1. TiV2C2 (Immm): MS-PBEl N(E) within ~0.2 eV of EF 0.380 states/eV per atom
2. Hf2N (Pnnm), (001) surface, 6.4 Å film: HISS+SOC N(E) within ~0.2 eV of EF 0.569 states/eV per atom
3. Pd₅Ag₄Zn (P4/mmm, #123), (110) face, 6.0 Å film: r2SCAN meta-GGA N(E) within ~0.2 eV of EF 0.527 states/eV per atom
4. SrAu₂Al₂ (P4/nmm, #129), (100) face, 6.7 Å film: HSE06 hybrid DFT (remark: doubtful) N(E) within ~0.2 eV of EF 0.346 states/eV per atom